DFT results

Mg$_5$Zn$_4$ (space group I4/mmm) | r²SCAN | volume 18.0 Å³ per atom